At the HSE06-D3//r2SCAN+rVV10 level, H2Se adsorbed on α-cristobalite SiO2(101) with 4.9 single silanols per nm² (coverage 0.61 per nm², intact) (remark: the same calculation in r2SCAN+rVV10 missed its lab check) shows a ΔE_ads (negative means binding) of -0.46 eV. At the RPA@PBEsol//r2SCAN+rVV10 level, AlMe2Cl adsorbed on β-Si3N4(0001) with 6.0 OH and 6.0 NH per nm² (coverage 0.67 per nm², intact) (remark: not checked against measurements; counts from the monomer, though the vapour can be largely dimers; the surface is metastable, as it has a lower form; a bond of the surface opens) shows a ΔE_ads (negative means binding) of -1.37 eV. At the vdW-DF2 level, AlMe2Cl adsorbed on Mo(110), with half a layer of O in threefold hollows (2×1) (coverage 0.89 per nm², intact) (remark: not checked against measurements; counts from the monomer, though the vapour can be largely dimers; at best metastable, as a reacted form is lower in r2SCAN+rVV10) shows a ΔE_ads (negative means binding) of -1.55 eV. According to RPBE-D3//r2SCAN+rVV10, CF4 adsorbed on the fluorinated α-Al2O3(0001) surface with a bridging F density of 15.3 nm⁻² (coverage 0.73 × 10¹⁴ cm⁻², molecular state) (remark: not checked against measurements) has a ΔE_ads (negative means binding) of -0.11 eV. According to r2SCAN+rVV10//rev-vdW-DF2, Ru(chd)(CO)3 adsorbed on Ru(0001) precovered with 7.5 O per nm² (1.59 nm² cell, chd: 1,3-cyclohexadiene) (remark: the same calculation in rev-vdW-DF2 missed its lab check on clean surfaces) has a binding energy to the surface (negative if bound) of -3.08 eV and a ΔE_ads relative to the clean surface (positive = weaker adsorption) of 1.31 eV. According to HSE06-D3//r2SCAN+rVV10, HfCp2Me2 adsorbed on Si(100)-(2×1), with one OH and one H on each dimer, and every OH on the same side of the row (coverage 0.85 × 10¹⁴ cm⁻², molecular state) (remark: not checked against measurements) has a ΔE_ads (negative means binding) of -0.86 eV. At the ωB97M-V//r2SCAN+rVV10 level, MeNH2 adsorbed on fluorinated monoclinic HfO2(-111), with 18.3 F per nm² (coverage 0.76 × 10¹⁴ cm⁻², molecular state) (remark: not checked against measurements; the surface is metastable, as it has a lower form; a bond of the surface opens) shows a ΔE_ads (negative means binding) of -1.65 eV. At the RPBE-D3//r2SCAN+rVV10 level, H2S(ads) on a-Ta2O5, OH site density 4.7 /nm² (coverage 0.79 × 10¹⁴ cm⁻², molecular state) (remark: not checked against measurements; one small patch, and a learned potential made the glass; the surface is metastable, as it has a lower form) shows a ΔE_ads (negative means binding) of -0.52 eV. At the RPBE//rev-vdW-DF2 level, adsorbed Si2H6 on the silicon-terminated (111) surface of CoSi2 already bearing 5.4 SiCl per square nanometer (A = 1.12 nm²) (remark: the same calculation in rev-vdW-DF2 missed its lab check on clean surfaces) shows a binding energy to the surface (negative if bound) of 0.27 eV and a ΔE_ads relative to the clean surface (positive = weaker adsorption) of 0.08 eV.